Calculated properties

Q: What does BLYP+U give for Ba2FeTeO6 [P4/mmm] (P4/mmm ordered phase, 67% dissimilar pairs) (remark: doubtful: it includes the strain energy of another functional's geometry)?
A: The energy relative to the Fm-3m order is 38.01 meV/atom.

Task: estimate the PBE+D3 result for Ca6SnGeO2 [P4/mmm] (P4/mmm order with 33% unlike pairs) (remark: doubtful: it includes the strain energy of another functional's geometry).
Answer: energy relative to the Fm-3m order -2.396 meV/atom

Q: What does PBE give for Li2CaSi (lithium calcium silicide) [P4/mmm] (P4/mmm ordered phase, 33% dissimilar pairs)?
A: The energy relative to the Fm-3m order is 320.7 meV/atom.

Task: estimate the PBE0 result for Sr2ZrTiO6 (strontium zirconium titanium oxide) [P4/mmm] (P4/mmm ordered phase, 67% dissimilar pairs) (remark: doubtful: it includes the strain energy of another functional's geometry).
Answer: energy relative to the Fm-3m order 16.25 meV/atom

Q: What does LDA give for MnNi2Si [Pm-3m] (remark: not the ground state; doubtful: it includes the strain energy of another functional's geometry)?
A: The energy relative to the Fm-3m order is 96.37 meV/atom.

Task: estimate the PBE result for Ba2CuWO6 (barium copper tungsten oxide) [P4/mmm] (P4/mmm ordered phase, 67% dissimilar pairs) (remark: doubtful: it includes the strain energy of another functional's geometry).
Answer: energy relative to the Fm-3m order 43.13 meV/atom

Q: What does r2SCAN give for Cs2NaYCl6 (cesium sodium yttrium chloride) [P4/mmm] (P4/mmm ordered phase, 33% dissimilar pairs)?
A: The energy relative to the Fm-3m order is 76.92 meV/atom.

Q: What does r2SCAN give for Cs2AgSbBr6 [P4/mmm] (P4/mmm ordered phase, 33% dissimilar pairs) (remark: doubtful: it includes the strain energy of another functional's geometry)?
A: The energy relative to the Fm-3m order is 48.56 meV/atom.